Calculated properties

WMo$_{2}$S$_{4}$Se$_{2}$ [Cm], +1.5% [010] uniaxial strain
functional: GFN1-xTB (tight binding)
hole mass (harmonic mean over directions): 1.200 m_e

Y2ScAlN4 [R3m]
functional: DFT (PBE)
remark: doubtful: the gap is so narrow that the bands may be inverted
hole mass (harmonic mean over directions): 0.409 m_e

Lu$_{2}$InGaO$_{6}$ [P$\bar{3}$m1]
functional: mBJ
hole mass (harmonic mean over directions): 1.234 m_e

Sn2GeSiO8 [Cmmm]
functional: r2SCAN meta-GGA
hole mass (harmonic mean over directions): 1.407 m_e